| compound | space group | system | method | remark | substitution energy [eV] |
|---|---|---|---|---|---|
| Y2PtZn5 | No. 11 | Ga replacing Zn (9-fold site), 1 in 20 | DFT-r2SCAN | - | -0.45 |
| RuH | Fm-3m | Mn substituting for Ru, 1 in 16 | DFT-r2SCAN | - | -0.76 |
| Cu3NbSe3Te | No. 160 | Sb replacing Te, 1 in 4 | DFT-PBEsol | - | 1.48 |
| chalcopyrite silver aluminium diselenide | - | Li replacing Ag, 1 in 8 | DFT-r2SCAN | - | -2.15 |
| Sc4Ir3Ni | No. 139 | Fe replacing Ir (site 1 of 2), 1 in 12 | DFT-r2SCAN | - | 2.63 |
| NiAu3 | No. 12 | Zn replacing Ni, 1 in 8 | BEEF-vdW | doubtful: it includes the strain energy of another functional's geometry | -0.74 |
| Ni3In | Pm-3m | As substituting for In, 1 in 8 | DFT-r2SCAN | doubtful: it includes the strain energy of another functional's geometry | -0.40 |
| ordered W0.25Mo0.75Se1.25Te0.75 | No. 6 | I replacing Te (site 2 of 3), 1 in 6 | r2SCAN+rVV10 | - | 0.93 |